{"formula": "one Ga atom on a free-standing graphene membrane with a F-terminated nanopore made by removing one six-membered ring, with 6 rim atoms bearing one F each", "xc": "RPBE on r²SCAN+rVV10 geometries", "remark": "not checked against measurements; a trap on the path costs more to leave", "barrier to pass through the sheet from where it lands [eV]": 0.41}
{"formula": "amorphous In-Ga-O with In:Ga = 1:2", "case": "In atom (with a share of the trapped electrons; neighbours O at 2.12, 2.15, 2.22 and 2.25 Å; nearest metal Ga at 2.64 Å; 3.7 Å from the defect) at interstitial H (charge -1; as a hydroxyl; nearest metals Ga at 2.4 Å, Ga at 2.5 Å, Ga at 2.8 Å, In at 2.9 Å and In at 3.2 Å)", "xc": "DFT (r2SCAN)", "remark": "such values missed their lab check, which had only other elements; a learned potential made the glass; metals trap two of the electrons, and in HSE06 such forms are almost never as stable as charge +1; includes a lasting rearrangement of the glass", "quadrupole coupling C_Q of ¹¹⁵In [MHz]": -254, "field-gradient asymmetry η": 0.15}
{"formula": "BH3 on Rh(100)", "xc": "optB88-vdW//rev-vdW-DF2", "remark": "the same calculation in rev-vdW-DF2 missed its lab check on binding energies", "harmonic free energy of adsorption at 10 Pa (200 °C) [eV]": -1.51, "harmonic free energy of adsorption at 10 Pa (300 °C) [eV]": -1.27, "harmonic free energy of adsorption at 10 Pa (400 °C) [eV]": -1.03}
{"formula": "Ag at the Σ11 (113)[1-10] symmetric tilt grain boundary in bcc Mo", "case": "substituting for Mo, 3.04 solute atoms per nm²", "xc": "PBEsol + Landauer transport", "remark": "the same calculation in r2SCAN missed its lab check on pure metals' clean boundaries; may not be converged", "specific resistance added to the clean boundary's [fΩ m²]": 0.208, "specific resistance [fΩ m²]": 1.03, "mean electron reflection probability [%]": 56.3, "Landauer conductance per area [×10¹⁵ S/m²]": 0.5495}
{"formula": "(2×1)-reconstructed Si(100) surface with each dimer atom capped by a single H", "case": "etch step (*Si)2(*SiH)Si• + IF5(g) → (*Si)2(*SiH)SiF + IF4(g) (the dangling bond taking F from IF5), A_cell = 1.18 nm²", "xc": "r²SCAN+rVV10", "remark": "not checked against measurements; other bonds change too", "reaction energy (from the separated reactants to the separated products) [eV]": -1.70, "reaction energy (from the separated reactants to the adsorbed products, before desorption) [eV]": -3.06, "desorption energy of the gaseous product [eV]": 1.36}
{"formula": "BN", "sg": "F-43m", "case": "primary B recoil, PKA bonded to 4 N, 184-atom supercell, T = 0 K, recoil about 3° off [111] and 3° from the direction to a bonded neighbor, impact parameter 0.1 Å with the N atom 1.6 Å ahead", "xc": "r²SCAN molecular dynamics", "remark": "not checked against measurements; from the kinematics of one head-on collision with a free atom", "minimum H ion energy to give the threshold recoil (for any lasting damage) [eV]": 120, "minimum He ion energy to give the threshold recoil (for any lasting damage) [eV]": 47.4, "minimum B ion energy to give the threshold recoil (for any lasting damage) [eV]": 37.4, "minimum F ion energy to give the threshold recoil (for any lasting damage) [eV]": 40.5, "minimum Ar ion energy to give the threshold recoil (for any lasting damage) [eV]": 55.8, "minimum As ion energy to give the threshold recoil (for any lasting damage) [eV]": 84.9}
{"formula": "the reactant complex of the gas-phase protolysis HfI4 + H2O2 → Hf(OOH)I3 + HI", "case": "singlet", "xc": "ωB97X-D3(BJ)", "entropy at 298 K and 1 bar relative to the separated reactants [J/(mol K)]": -142.5, "total Hirshfeld charge on the first reactant's atoms [e]": -0.13}
{"formula": "P63mc 4H-SiC with 1.56% substitution of C by Tl (7.6×10²⁰ cm⁻³)", "case": "ordered neutral h-site dopants, 4 Si neighbors, undoped-host lattice (r2SCAN), site sym. 3m, w/o SOC", "xc": "TASK on r²SCAN geometries", "remark": "not checked against measurements; another form is close in energy, and other methods may prefer it", "calculated change in the band gap on doping (between the host-like band edges) [eV]": 0.125}
{"formula": "an O vacancy in amorphous Sn-Zn oxide (Sn:Zn = 2:1)", "case": "mean over sites", "xc": "HSE06 (relaxed in HSE06)", "remark": "a learned potential made the glass; probably too shallow; leaves out levels buried in the valence band, so may be too shallow; some of its traps are shallow in r2SCAN, and may ionise in a larger cell", "filled Kohn-Sham defect level relative to the conduction band minimum (charge 0) [eV]": -1.13}
{"formula": "Br-adsorbed Pd(111) (θ = 7.6 Br/nm², initially adsorbate-free surface)", "case": "reaction Br(g) → Br(surface), 0.79 nm² slab cell", "xc": "rev-vdW-DF2//r²SCAN+rVV10", "remark": "r2SCAN+rVV10 missed its lab check; a rebuilt layer, which a real surface needn't reach; its electronic state is in doubt; r2SCAN+rVV10's magnetism here may be an artefact", "mean reaction energy (from zero up to this coverage) [eV]": -2.60}
{"formula": "HfN", "sg": "Fm-3m", "case": "C bound to the Hf vacancy, C coordinated to 1 N, host N displaced off-site, vacancy formation energy included, C referenced to diamond and removed Hf to elemental Hf", "xc": "DFT (r2SCAN)", "remark": "not checked against measurements", "solution energy (without zero-point energy) [eV]": 4.61}
{"formula": "ZrSi2", "sg": "Cmcm", "case": "Mo diffusion by exchange with a vacancy, replacing Zr, paired with a vacancy on the Zr sublattice, axis lengths c < a < b, element-rich limits from the pure elements or spontaneous vacancy formation, ignoring other compounds", "xc": "DFT (r2SCAN)", "remark": "this method missed its lab check; an upper bound; diffusion in real samples may be far faster", "activation energy of diffusion with equilibrium vacancies (Zr-rich) [eV]": 7.45, "activation energy of diffusion with equilibrium vacancies (Si-rich) [eV]": 5.87}
{"formula": "amorphous Ga-Zn-O with Ga:Zn = 2:1", "case": "Ga atom (bonded to 4 O and 1 H; to 4 O without the defect; 1.75 Å from the defect) at an O vacancy with one H 3.6 Å away (charge -1; as H on metal; the missing O was bonded to 2 Ga and 1 Zn; the metals nearest to the vacant site are Ga at 1.5 Å, Ga at 1.6 Å, Zn at 2.1 Å, Ga at 3.2 Å and Ga at 3.2 Å)", "xc": "DFT (r2SCAN)", "remark": "such values missed their lab check; a learned potential made the glass; metals trap two of the electrons; includes a lasting rearrangement of the glass", "quadrupole coupling C_Q of ⁷¹Ga [MHz]": -18.7, "field-gradient asymmetry η": 0.26}
{"formula": "SiH2I2 adsorbed at 9.6 CO nm⁻² precoverage on the Si-terminated tetragonal WSi2(112) surface", "case": "slab cell with a surface area of 1.24 nm²", "xc": "rev-vdW-DF2", "remark": "the surface itself rearranges; the layer rearranges into a lower form than its reference; an adsorbed state may be short-lived; the layer has a lower arrangement that the search missed; the search may have missed a lower arrangement of the layer; may include a further rebuilding of the surface; the layer is metastable", "shortest bond from adsorbate I to surface Si [Å]": 3.04, "longest I-Si bond length within the adsorbate [Å]": 2.51, "longest Si-H bond length within the adsorbate [Å]": 1.49}
{"formula": "an O vacancy near the interface of amorphous Al2O3 on ZnO(11-20)", "case": "1.3 Å into the amorphous Al2O3 from interface 2, at a site bonded to 2 Al + 1 Zn", "xc": "hybrid DFT (HSE06)", "remark": "one site in one model; one charge is only metastable; a lower structure may be missing; this method missed its lab check", "transition level above valence band of ZnO (+2/0) [eV]": 3.53, "transition level below conduction band of ZnO (+2/0) [eV]": -1.00, "transition level above valence band of amorphous Al2O3 (+2/0) [eV]": 4.05, "transition level below conduction band of amorphous Al2O3 (+2/0) [eV]": 1.39}
{"formula": "aqueous reaction C2H10O3Si3 (SMILES C[Si]1(C)O[SiH2]O[SiH2]O1) + H3PO4 → Si(CH3)2(OP(O)(OH)2)(OSiH2OSiH2OH)", "case": "solutes in molecular (undissociated) form, 1 M in pure water, implicit solvation only", "xc": "PBE0-D3(BJ)/SMD//B3LYP-D4", "remark": "checked against only a few measurements", "Gibbs energy of reaction at 25 °C [kJ/mol]": -1.9}
{"formula": "tetragonal SrTiO3", "sg": "I4/mcm", "case": "Co substitutional on Ti (Co_Ti), charge -1, spin 2, about C1 symmetry, nucleus: Ti with 6 O at 1.88 to 2.05 Å, 3.89 Å from the atom with the most spin", "xc": "PBEsol on HSE06 geometries", "remark": "not checked against measurements; the ground state is unsure; some of the distortion may be the host's own", "quadrupole coupling eQVzz/h of ⁴⁷Ti [MHz]": 4.93}
{"formula": "elementary step CH3CH(CH3)OH* → CH3CH(CH3)O* + H* on O-covered Ru(0001) with 9.8 preadsorbed O atoms per nm²", "case": "slab cell with a surface area of 1.02 nm²", "xc": "harmonic transition-state theory on r²SCAN+rVV10//rev-vdW-DF2", "remark": "the same calculation in rev-vdW-DF2 missed its lab check on clean surfaces' barriers; any barrier to entering the layer is left out; may be too fast, as any rise to the separated fragments isn't counted", "log10 of the reaction probability per collision from the gas (300 °C, if the layer doesn't block it)": -2.7}
{"formula": "cyclo[C(CH3)CH(Si)CHCHCH] adsorbed on a Sc/Si-terminated ScSi(010) slab (axes c < a < b)", "xc": "optB88-vdW//rev-vdW-DF2", "remark": "the same calculation in rev-vdW-DF2 missed its lab check; some starts fell apart, so it may be short-lived", "formation energy (against CH4(g), SiH4(g) and H2(g)) [eV]": 5.11}
{"formula": "pristine monoclinic ZrO2(-111)", "case": "surface O atom (bonded to 3 Zr, and to O of the adsorbate; 0.6 Å below the adsorbate-free surface's top heavy atom) beside adsorbed atomic O, coverage 0.75 × 10¹⁴ cm⁻²", "xc": "r²SCAN ΔSCF on r²SCAN+rVV10 geometries", "remark": "its lab check passed, but had no case like this; less sure, as electrons probably drifted into a level that the hole pulls down", "core-level O 1s binding energy (from the vacuum level of the adsorbate-free surface, calibrated to one measured line) [eV]": 537.63, "core-level O 1s binding-energy shift (relative to the substrate's own line) [eV]": 2.48, "final-state (screening) part of the O 1s shift (relative to the substrate's own line) [eV]": 0.47}
{"formula": "initially clean TiN(100) with 5.6/nm² of its N exchanged for O", "case": "recoil ejection of Ti from the surface, 0 K, 0.71 nm² cell, Ti kicked outward along the normal, 3 Ti-N and 2 Ti-O bonds to the surface, 0.27 Å below the topmost atom", "xc": "DFT (r2SCAN)", "mean length of its Ti-N bonds to the surface (before the kick) [Å]": 2.04, "mean length of its Ti-O bonds to the surface (before the kick) [Å]": 2.20, "Bader charge of the kicked Ti (before the kick) [e]": 1.68, "mean Bader charge of the N bonded to it (before the kick) [e]": -1.77, "mean Bader charge of the O bonded to it (before the kick) [e]": -1.43}
{"formula": "zinc-blende AlP", "sg": "F-43m", "case": "interstitial Pd", "xc": "hybrid DFT (HSE06)", "remark": "a lower state may be missing; less sure for a partly filled d or f shell; this method missed its lab check", "transition level above valence band (+1/0) [eV]": 0.17, "transition level below conduction band (+1/0) [eV]": 2.11}
{"formula": "bulk SnF4", "sg": "I4/mmm", "case": "etch reaction SnF4(s) + 2 CF3COOH(g) → SnF2(CF3COO)2(g) + 2 HF(g)", "xc": "ωB97M-V//r²SCAN+rVV10", "remark": "only r2SCAN+rVV10 has a lab check's verdict", "overall reaction energy per atom removed [eV]": 1.72}
{"formula": "individual cobalt atom adsorbed on the (111) surface of platinum under an equibiaxial compressive strain of 3%", "xc": "r²SCAN+rVV10", "distance to the nearest Pt atom (at the easiest hop's saddle) [Å]": 2.38, "height above the clean surface's outermost atom (at the easiest hop's saddle) [Å]": 1.88, "Bader charge (at the easiest hop's saddle) [e]": 0.67, "magnitude of its Hirshfeld spin moment (at the easiest hop's saddle) [μB]": 2.45}
{"formula": "layered hexagonal (held flat) GaN with Mg on 4.17% of the cation sites and Ge on 4.17% of the cation sites", "case": "stress-free, one quasi-random Ga44Mg2Ge2N48 cell", "xc": "r²SCAN+rVV10", "volume per cation site [Å³]": 22.17, "c/a ratio": 1.412}
{"formula": "AlI3* → AlI2* + I* on Cl-precovered Al/Ni-terminated NiAl(110) (7.5 Cl/nm²)", "case": "slab cell with a surface area of 0.94 nm²", "xc": "RPBE//rev-vdW-DF2", "remark": "it may split as it lands; the saddle has no imaginary mode on a rigid slab", "activation barrier from the adsorbed reactant [eV]": 0.51}
{"formula": "O vacancy plus H close to the interface between orthorhombic-phase Hf0.5Zr0.5O2(100) and amorphous SiO2", "case": "offset 3.0 Å from interface no. 1 toward the interior of the orthorhombic Hf0.5Zr0.5O2", "xc": "hybrid DFT (HSE06)", "remark": "one site in one model; a nearby site is lower; a lower state of another sort isn't counted; the passivant doesn't stay bonded at the defect; its depth differs with its charge; not checked against measurements", "passivation reaction energy (negative if exothermic) exchanging atoms with H2 molecules (Fermi level at mid-gap of orthorhombic Hf0.5Zr0.5O2) [eV]": -0.37}
{"formula": "wurtzite ZnO", "case": "Na–S complex (Na_Zn–S_O), ground-state structure at each charge state q", "xc": "hybrid DFT (HSE06)", "remark": "not checked against measurements", "lowest principal value of the elastic dipole (positive if it expands the crystal) (charge +3, Fermi level at the valence band top) [eV]": 22.8, "middle principal value of the elastic dipole (positive if it expands the crystal) (charge +3, Fermi level at the valence band top) [eV]": 26.0, "highest principal value of the elastic dipole (positive if it expands the crystal) (charge +3, Fermi level at the valence band top) [eV]": 27.9}
{"formula": "O at an interstitial site in amorphous In-Ga-Zn oxide (In:Ga:Zn = 10:1:1 at. ratio)", "case": "site hosting a peroxo group at defect charge 0, each O bound to two In (2.17, 2.21 Å for one and 2.16, 2.24 Å for the other), Fermi level at the bottom of the conduction band, with respect to 1/2 O2", "xc": "HSE06 (relaxed in HSE06)", "remark": "a learned potential made the glass; not checked against measurements, and a related check on crystals missed; one site in one model", "formation energy (charge -1) [eV]": 0.79, "formation energy (charge -2) [eV]": -0.05}
{"formula": "gas-phase reaction Ru(C6H6) + Si(OH)(NH2)3 → RuH(OSi(NH2)3)(C6H6)", "case": "second reactant: a molecular model of a silanol on nitride; surface modeled: silicon nitride", "xc": "ωB97M-V//ωB97X-D3(BJ) (ωB97X-V for some structures)", "remark": "not checked against measurements; the new group bends back onto the metal, which a surface may not allow", "reaction enthalpy at 298 K [kJ/mol]": -216.9, "Gibbs energy of reaction at 100 °C and 1 bar [kJ/mol]": -141.0, "Gibbs energy of reaction at 200 °C and 1 bar [kJ/mol]": -119.6, "Gibbs energy of reaction at 300 °C and 1 bar [kJ/mol]": -98.1, "Gibbs energy of reaction at 400 °C and 1 bar [kJ/mol]": -76.5}
{"formula": "Pb2ZrTiO6", "sg": "R3m", "case": "Cr interstitial (Cr_i)", "xc": "DFT (r2SCAN)", "remark": "a lower state may be missing", "unpaired electrons (charge +1)": 3}
{"formula": "monoclinic HfO2", "sg": "P21/c", "case": "Rh interstitial (Rh_i), charge +2, spin 1/2, about Ci symmetry, nucleus: O with 1 Rh at 2.00 Å and 3 Hf at 2.13 to 2.21 Å, 2.0 Å from the atom with the most spin, mean of 2 alike", "xc": "hybrid DFT (HSE06)", "principal ¹⁷O hyperfine value (smallest in size) [MHz]": 0.80, "principal ¹⁷O hyperfine value (middle in size) [MHz]": -0.97, "principal ¹⁷O hyperfine value (largest in size) [MHz]": -9.67, "core-polarization part of the isotropic ¹⁷O hyperfine coupling [MHz]": 0.97}